Calculated properties

## PbSiP2 [P3m1], biaxially strained by -1% in the (0001) plane
LDA results
average DOS within approximately ±0.2 eV of the Fermi level: 0.106 states/eV per atom

## TaCrC2 [P4/mmm]
optB86b-vdW results
average DOS within approximately ±0.2 eV of the Fermi level: 0.580 states/eV per atom
mean carrier speed at the Fermi energy: 3.163 10⁵ m/s
spin polarisation of the electronic states near the Fermi level: 44.53 %
largest on-site spin moment: 2.067 μB

## Hg3STe2 [P-3m1]
r²SCAN+D3(BJ) results
average DOS within approximately ±0.2 eV of the Fermi level: 0.438 states/eV per atom

## B1 InN
AM05 results
remark: doubtful
average DOS within approximately ±0.2 eV of the Fermi level: 0.015 states/eV per atom

## ε-Fe
revPBE results
remark: doubtful
average DOS within approximately ±0.2 eV of the Fermi level: 1.252 states/eV per atom
mean carrier speed at the Fermi energy: 3.618 10⁵ m/s

## nisbite (NiSb2), biaxially strained by -0.8% in the (010) plane
PBEsol results
average DOS within approximately ±0.2 eV of the Fermi level: 0.410 states/eV per atom
ΔE vs. the undeformed cell: 1.704 meV/atom
mean in-plane normal stress in the tension-positive convention: -1.621 GPa

## Se [Pbam]
PBE+D3(BJ) results
average DOS within approximately ±0.2 eV of the Fermi level: 0.469 states/eV per atom
energy relative to the C2/m phase: 3.82 meV/atom

## CrVCN [P4/mmm]
LAK results
average DOS within approximately ±0.2 eV of the Fermi level: 0.461 states/eV per atom
mean carrier speed at the Fermi energy: 4.426 10⁵ m/s
spin polarisation of the electronic states near the Fermi level: -8.71 %
largest on-site spin moment: 2.301 μB

## PtPdGe2 [Pmn21]
PBE results
average DOS within approximately ±0.2 eV of the Fermi level: 0.276 states/eV per atom

## TiTaNbRu3 [Amm2], biaxially strained by -1.2% in the (010) plane
PBEsol results
average DOS within approximately ±0.2 eV of the Fermi level: 0.784 states/eV per atom
ΔE vs. the undeformed cell: 5.649 meV/atom
mean in-plane normal stress in the tension-positive convention: -4.659 GPa

## LaIr5 [P6/mmm]
vdW-DF-C09 results
average DOS within approximately ±0.2 eV of the Fermi level: 1.294 states/eV per atom

## Nb3Mo3PtAl [R3], -1% strain applied along the [0001] axis
r²SCAN results
average DOS within approximately ±0.2 eV of the Fermi level: 1.146 states/eV per atom